DFT results

LDA predicts that Sn3S2Te4 in P3m1 has a density of states within about 0.2 eV of the Fermi level of 0.449 states/eV per atom.

r2SCAN predicts that V5AgC2 in Immm has a density of states within about 0.2 eV of the Fermi level of 0.571 states/eV per atom.

MVS gives L12 Pt3Sn a density of states within about 0.2 eV of the Fermi level of 0.284 states/eV per atom and a mean Fermi velocity of 3.249 10⁵ m/s.

r2SCAN+D3(BJ) gives Pt3Se4Te2 in Cm (under an applied pressure of 1.5 GPa) a density of states within about 0.2 eV of the Fermi level of 0.292 states/eV per atom.

r2SCAN gives Cr2PdTe6 in P-31m (under an applied pressure of 4 GPa) a density of states within about 0.2 eV of the Fermi level of 0.349 states/eV per atom, a spin polarisation near the Fermi level of 29.90 % and a largest spin moment on one atom of 2.679 μB.

vdW-DF-cx predicts that PdPt4 in C2/m has a density of states within about 0.2 eV of the Fermi level of 1.839 states/eV per atom.

SOGGA gives Mn2CoIn in F-43m (+2.4% biaxial strain in (001), no Poisson relaxation) (remark: doubtful) a density of states within about 0.2 eV of the Fermi level of 0.723 states/eV per atom, a mean Fermi velocity of 1.867 10⁵ m/s, a spin polarisation near the Fermi level of -5.40 % and a largest spin moment on one atom of 3.254 μB.

OFR2 gives Ni3Ag in Pm-3m (remark: doubtful) a density of states within about 0.2 eV of the Fermi level of 1.147 states/eV per atom and a mean Fermi velocity of 2.852 10⁵ m/s.

LAK gives CaYAg2Ga4 in Amm2 (uniaxial [100] strain of -1.5%) a density of states within about 0.2 eV of the Fermi level of 0.283 states/eV per atom.

WC gives Ni3Li in Pmm2 a density of states within about 0.2 eV of the Fermi level of 1.148 states/eV per atom, a mean Fermi velocity of 2.012 10⁵ m/s, a spin polarisation near the Fermi level of -60.55 % and a largest spin moment on one atom of 0.474 μB.

r2SCAN gives MnRuRhGe in F-43m a density of states within about 0.2 eV of the Fermi level of 0.547 states/eV per atom, a mean Fermi velocity of 2.828 10⁵ m/s, a spin polarisation near the Fermi level of 88.03 % and a largest spin moment on one atom of 3.586 μB.

r2SCAN+rVV10 predicts that VMo2Se4Te2 in P3m1 (on the lattice of NbMo2Se4Te2) has a density of states within about 0.2 eV of the Fermi level of 0.220 states/eV per atom, a spin polarisation near the Fermi level of 22.48 % and a largest spin moment on one atom of 1.225 μB.

LDA gives VW3N5 in Cm (with the lattice vectors of Nb3VN5) a density of states within about 0.2 eV of the Fermi level of 0.604 states/eV per atom, a spin polarisation near the Fermi level of 17.61 % and a largest spin moment on one atom of 0.983 μB.

vdW-DF-cx predicts that HfZr4Zn in P4/mmm (-0.75% biaxial strain in the (100) plane) has a density of states within about 0.2 eV of the Fermi level of 1.308 states/eV per atom.

WC gives HfNiGa in P-62m (uniaxial [0001] strain of +2%) a density of states within about 0.2 eV of the Fermi level of 0.395 states/eV per atom.

HSE06 predicts that Co4IrRhSi2 in P-4m2 (remark: doubtful: it relaxed to a cell whose proportions differ from the given one's by over 8%) has a density of states within about 0.2 eV of the Fermi level of 0.291 states/eV per atom, a spin polarisation near the Fermi level of -1.05 % and a largest spin moment on one atom of 1.972 μB.